* monoclinic SrPbTi6O14 (Pm): DFT-HSE06 (remark: doubtful: it includes the strain energy of another functional's geometry) energy of mixing ΔE_mix (reference states: PbTi3O7 and SrTi3O7, both in space group P21/m) -0.912 meV atom⁻¹